DFT results

Al₃BN₂P₂ (112̄0) surface in P3m1, thickness t = 8.2 Å by vdW-DF-cx → electron affinity 3.67 eV